When AuPd2Ca3 (No. 65) is calculated with r2SCAN+SOC, the calculated band gap is 0.00 eV.